1. elemental silicon, Se-vacancy pair (Se(Si)–V(Si)), charge -1, spin 1/2, about Cs symmetry, nucleus: Si with 4 Si at 2.36 Å, 4.05 Å from the atom with the most spin, mean of 2 alike: r2SCAN on HSE06 geometries (remark: sensitive to the k-mesh) local spin population from Voronoi analysis 0.017 electrons